Computed values

We ran r2SCAN meta-GGA on an additional He atom in a-Ta36Si14N50 (mean of the per-cell values) (remark: not checked against measurements; a cell of the glass isn't fully settled; the settled glass's own saddles weren't calculated, which makes the barrier unsure; the glass itself settled at a site, which makes this unsure; a most stable site has a host atom moved to another place, and a lower one may have been missed; a learned potential made the glass) and found that its zero-point correction to the activation energy of diffusion is 0.03 eV.